RPBE ΔSCF on r2SCAN+rVV10 geometries predicts that a surface Al atom (bonded to 6 Ni and 4 Al, and to N of the adsorbate; 0.1 Å above the adsorbate-free surface's top heavy atom) beside intact adsorbed NH2 on bare NiAl(110) (coverage 1.08 per nm²) (remark: its lab check passed, but had no case like this; its calibration, in a metal, may not carry over) has a BE(Al 2p3/2) relative to the Fermi edge with single-line experimental calibration of 72.71 eV.
r2SCAN+rVV10 gives Ir3 cluster adsorbed on monolayer MoS₂ (lowest-energy non-flat-lying structure) a smallest Ir-Ir separation within the cluster of 2.43 Å, a minimum distance to surface S atoms of 2.19 Å, a net Bader charge of the cluster of 0.27 e, a total Hirshfeld spin moment of the cluster of 2.3 μ_B and a cluster adhesion energy referenced to the unrelaxed gas-phase cluster in its supported shape (positive means bound) of 5.01 eV.
r2SCAN gives the coincidence interface of Ir(111) with N-terminated wurtzite AlN(000-1) (domain-matched at 4:3 surface unit cells, 30° twist, AlN carrying strains of 1% and 1%) (remark: not checked against measurements; an idealized interface) a work of separation for cleavage within the Ir, with its interfacial layer left attached of 5.05 J/m^2.
HSE06 gives an aluminum-for-zirconium substitution in monoclinic HfZrO₄ (space group Pc, #7) (polar orthorhombic phase, Hf and Zr in alternate (001) planes, charge 0, spin 1/2, about C1 symmetry, nucleus: Al with 6 O at 1.92 to 2.00 Å, part of the defect, 1.97 Å from the atom with the most spin) (remark: a lower, rearranged state exists) a ²⁷Al quadrupolar coupling constant of 3.12 MHz, an electric field gradient asymmetry parameter of 0.64, a spin density integrated over the atom's Voronoi cell of -0.008 electrons, a spin-up minus spin-down s occupation in the atom's PAW sphere of -0.003 electrons, a spin-up minus spin-down p occupation in the atom's PAW sphere of -0.004 electrons and an integrated d spin density inside the atomic PAW sphere of -0.001 electrons.
LAK on r2SCAN geometries gives an In atom (neighbours O at 2.05, 2.14, 2.17, 2.22 and 2.27 Å; nearest metal In at 3.22 Å; 4.26 Å from the defect) at an O vacancy (charge +1; the missing O was bonded to 3 In and 1 Ga; nearest metals In at 1.5 Å, In at 2.1 Å, In at 2.4 Å, Ga at 2.8 Å and In at 3.6 Å) in InGaZnO₄ (amorphous, quench rate = 270 K/ps) (remark: not checked against measurements; a learned potential made the glass; the isotropic part lacks core polarization; this form is never the stable one in HSE06) an a_iso(¹¹⁵In) of 131 MHz, an A_min(¹¹⁵In) (hyperfine principal value of smallest magnitude) of 127 MHz, a principal value of A(¹¹⁵In) with the second-largest magnitude of 128 MHz and a strongest principal hyperfine coupling to the indium-115 nucleus of 139 MHz.
HSE06 ΔSCF predicts that a Si atom (bonded to 4 O at 1.62 to 1.64 Å; 2.1 Å into the amorphous SiO2 from the Si/SiO2 interface at the channel's upper face) in a stack of HfO₂/SiO₂/Si(110) (remark: atoms' shifts narrowly missed their lab check; one small model of the interface; the frozen core made Si's shifts 12% too large in test molecules; includes this model's interface dipole) has a Si 2p core-level shift with respect to the mean binding energy in the silicon interior of 3.46 eV.
HSE06 predicts that a nickel-for-beryllium substitution in wurtzite BeO (remark: this method missed its lab check on levels) has a free-to-bound emission linewidth at 300 K (hole capture in charge state -1) of 0.81 eV.
r2SCAN ΔSCF on HSE06 geometries gives a Si atom (bonded to 1 H at 1.69 Å and 4 Si at 2.34 to 2.49 Å; bonded to the added H; 7.8 Å into the Si from the interface) at interstitial H (charge -1; 8.9 Å into the Si from the interface) in a stack of SiO2 on Si(001) (model 3) (remark: atoms' shifts narrowly missed their lab check; one small model of the interface; the frozen core made Si's shifts 12% too large in test molecules) a Si 2p BE shift (zero at the mean line inside defect-free Si) of -0.47 eV.
ωB97M-V/C-PCM//B3LYP-D4 gives the aqueous conversion of H₃PO₄ and SiF(OH)₂(NHSiH₃) into SiH₃(NH₂) and SiF(OH)₂(OP(O)(OH)₂) (un-ionized molecules at 1 M in pure water, without explicit solvation) (remark: checked against only a few measurements) a ΔG of reaction (25 °C) of -25.5 kJ/mol.
optB88-vdW//r2SCAN+rVV10 predicts that (1,3-cyclohexadiene)(p-cymene)ruthenium adsorbed on methylated a-SiO₂ representing SiOCH, with surface densities of 2.8 nm⁻² for Si-CH₃ and 1.4 nm⁻² for OH (1.45 nm² of surface per supercell) (remark: not checked against measurements; one patch of a glass that a learned potential made; the slab may have a lower form) has an adsorption energy for molecular (undissociated) adsorption, negative if favourable of -1.23 eV.
r2SCAN+rVV10 predicts that the etch step CH3Cl(g) → CH3 (on 1 N) + Cl (on 1 Si), with the surface's N-Si parted (CH3Cl breaking its C-Cl bond) on bare β-Si3N4(10-10) (1.32 nm² cell) (remark: charges from the smooth valence density) has a net Bader charge on the atoms originating from the gas at the transition state of -0.10 e and a sum of the Bader charges of the atoms from the gas phase (products adsorbed) of -0.32 e.
rev-vdW-DF2 predicts that an isolated Ru atom adsorbed on the clean α-Al₂O₃(0001) surface (remark: the same calculation in r2SCAN+rVV10 missed its lab check on barriers; functionals disagree on its spin) has an E_a for hopping along the fast-diffusion direction of 0.455 eV.
RPBE//r2SCAN+rVV10 predicts that trimethoxy(phenyl)silane adsorbed on bare TiN(100) (1.16 nm² cell) (remark: not checked against measurements; crowded by its periodic images) has an adsorption energy for molecular (undissociated) adsorption, negative if favourable of 0.84 eV.
transition-state theory on r2SCAN+rVV10 gives the reaction Ru(tmm)(CO)3 → C7H5O3Ru* + H* (by C-H scission; Ru(tmm)(CO)3 = tricarbonyl(trimethylenemethane)ruthenium) at a full inhibitor layer of CF3COOH (bound by CF3COOH → C2O2F3* + ½ H2; 6.3 per nm²) on clean Ru(0001) surface (in-plane cell area 1.57 nm², pressure of the gas 10 Pa) (remark: not checked against measurements; a surface atom is drawn up, over an unknown barrier; from a constrained structure, not a true saddle; the inhibitors move aside, over an unknown barrier; with estimated vibrations) a log10 of the prefactor of the reaction from the adsorbed state in s⁻¹ at 250 °C of 12.5 and a log k (base 10, k in s⁻¹) for the surface reaction from the adsorbed state at 250 °C of -53.1.
LAK on r2SCAN geometries gives an O atom (bonded to 3 In and 1 Ga; to 2 In and 1 Ga without the defect; 3.70 Å from the defect) at interstitial H (charge +1; as a hydroxyl; nearest metals Zn at 2.5 Å, In at 2.7 Å, In at 2.7 Å, In at 2.7 Å and Zn at 2.9 Å) in amorphous mixed oxide of indium, gallium and zinc in the atomic proportions 2:1:3 (remark: such values missed their lab check; a learned potential made the glass; includes a lasting rearrangement of the glass) a C_Q(¹⁷O) of -2.23 MHz.
DD-r2SCAN gives a manganese-for-gallium substitution in zinc-blende GaP (charge-state-specific ground-state geometry) (remark: not checked against measurements) a (0/-) level relative to the valence band maximum of 0.34 eV, a linear pressure coefficient of ε(0/-1) − E_VBM of 9 meV/GPa and a rate of change with pressure of E_C − E_T for the (0/-1) level of -27 meV/GPa. Experimentally, GaP (F-43m) has a defect level above the valence band of 0.38775 eV (for Mn, acceptor, infrared absorption).
r2SCAN+SOC gives CsCl-type RuAl (remark: not checked against measurements) an e-ph coupling constant of 0.383, a transport lambda from the Eliashberg transport spectral function, 2∫α²_trF(ω)/ω dω of 0.407 and an ω_ln (log-averaged phonon frequency) of 19.5 meV.
optB88-vdW//rev-vdW-DF2 predicts that the reaction SiI4* → SiI3* + I* on Ni-terminated δ-Ni2Si(100) (axes b < a < c) (remark: not checked against measurements) has a reaction energy E_rxn, non-interacting separate adsorbates of -1.99 eV.
r2SCAN on HSE06 geometries gives B on Si's site next to a vacancy of Si in zinc-blende SiGe (space group F-43m) (an ordered alloy, charge 0, spin 1/2, about Cs symmetry, nucleus: Si with 4 Ge at 2.40 to 2.41 Å, 6.11 Å from the atom with the most spin, mean of 2 alike) (remark: the isotropic part lacks core polarization) a ²⁹Si isotropic hf coupling (A_xx + A_yy + A_zz)/3 of -13.5 MHz and a ²⁹Si dipolar hyperfine coupling T (A∥ = a_iso + 2T) of -2.43 MHz.
HSEsol predicts that a vacancy of B next to interstitial H in cubic BAs (space group F-43m) (in its lowest form at each charge) (remark: not checked against measurements) has a relaxation volume in charge state -2 with the Fermi level at the valence band maximum of 1.9 Å^3, a relaxation volume ΔV_rel of the -2 charge state, Fermi energy at the conduction band edge of 3.9 Å^3, a dE_f/dε_∥ ((001) biaxial strain, tension positive, charge state -2, E_F = E_VBM) of -27 meV/%, a strain derivative of the defect formation energy for uniaxial stress along [110] (tensile strain positive), charge state -2, E_F at the VBM, minimum over defect orientations of -21 meV/% and a formation energy change per unit tensile strain under [110] uniaxial stress, highest value over orientations, q = -2, E_F at the valence band maximum of -5 meV/%.
B2GP-PLYP-D3(BJ)//ωB97X-D3(BJ) gives the gas-phase dissociation HNEtMe → NEtMe + H (parent molecule: ethylmethylamine) (remark: not checked against measurements) a bond dissociation energy at 0 K of 3.85 eV.
r2SCAN + T-matrix and Boltzmann transport gives interstitial fluorine in hexagonal GaN (N_defect = 1e20 cm^-3, charge state -1, free-carrier scattering omitted) (remark: this method missed its lab check on dopants that give free carriers; the defect's scattering is probably a little low) an average inverse phonon lifetime due to defects at 1 THz of 0.060 ns⁻¹, an average inverse phonon lifetime due to defects at 1.5 THz of 0.29 ns⁻¹, an average inverse phonon lifetime due to defects at 2 THz of 0.90 ns⁻¹, an average inverse phonon lifetime due to defects at 3 THz of 4.4 ns⁻¹, an average inverse phonon lifetime due to defects at 4 THz of 15 ns⁻¹ and an average inverse phonon lifetime due to defects at 6 THz of 31 ns⁻¹.
HSE06-D3//r2SCAN+rVV10 gives adsorbed Si₂Cl₆ on clean InP(110) (intact molecule, surface coverage 0.68 nm^-2) (remark: the same calculation in r2SCAN+rVV10 missed its lab check; at best metastable, as a reacted form is lower in r2SCAN+rVV10) a binding energy to the surface (negative if bound) of -1.56 eV.
harmonic transition-state theory on RPBE//rev-vdW-DF2 gives SiHN(C(CH₃)(NCH₃))(CH₃)* + H* formation from SiH₂N(C(CH₃)(NCH₃))(CH₃)* on a (111)-oriented Ni surface a lg(k_fwd/s⁻¹) at 200 °C of 8.4, a lg(k_fwd/s⁻¹) at 300 °C of 9.1, a lg(k_fwd/s⁻¹) at 400 °C of 9.6 and a base-10 logarithm of the per-site reverse rate constant in s⁻¹ at 300 °C and unit coverages of 6.7.